DFT results

Formula  Space group  System  Method  Remark  Principal ⁴³Ca hyperfine value (smallest in size) [MHz]  Principal ⁴³Ca hyperfine value (middle in size) [MHz]  Principal ⁴³Ca hyperfine value (largest in size) [MHz]
α-Al2O3  R-3c, rhombohedral  C(Al)–Ca(Al), charge -1, spin 1/2, about C1 symmetry, nucleus: Ca with 6 O at 2.06 to 2.37 Å, part of the defect, 3.18 Å from the atom with the most spin  DFT-HSE06  the isotropic part lacks core polarization  -1.32  -1.34  -2.45
beta-Ga2O3  C2/m, monoclinic  Ca(Ga)–H(i), charge +1, spin 1/2, on the Ga site with 6 O at a mean 2.00 Å, about C1 symmetry, nucleus: Ca with 6 O at 2.14 to 2.31 Å, part of the defect, 2.31 Å from the atom with the most spin  DFT-HSE06  the isotropic part lacks core polarization  1.20  2.65  2.75